Computed values

| crystal | symmetry | theory | result |
|---|---|---|---|
| La4ScSbSe2 | P2/m, no. 10 | r²SCAN | Debye temperature from elastic wave velocities 197.6 K |
| Sc2Ge2Se7 | C2/m, no. 12 | r²SCAN | avg. 1NN shell distance (Se site) 2.365 Å |